Simulation summary

## bare Mo(110) versus amorphous Si3N4 with surface densities of 4.3 nm⁻² NH2 and 4.3 nm⁻² NH, initial uptake of Mo(CO)6 after the inhibitor 1,3-dimethylimidazol-2-ylidene (100 Pa; a full layer wherever it stays), p_precursor = 10 Pa
transition-state theory on rev-vdW-DF2//r2SCAN+rVV10 (no better than guessing on published processes) results
remark: this method missed its lab check on sticking probabilities; first steps on ideal surfaces, not a film's selectivity; one patch of a glass that a learned potential made; the slab has a lower form; this approach missed its lab check on selectivity; uptake on Mo(110) may be too high
log10 of the uptake rate on Mo(110) over that on Si3N4 (150 °C): -7.5
log10 of the uptake rate on Mo(110) over that on Si3N4 (250 °C): -6.7
log10 of the uptake rate on Mo(110) over that on Si3N4 (350 °C): -6.2